MgGa3 (I4/mmm), lithium substitutional on gallium (Li_Ga) (site 1 of 2), 3.7% Li-doped
functional: DFT-r2SCAN
density of states within about 0.4 eV of the Fermi level: 0.346 states/eV per atom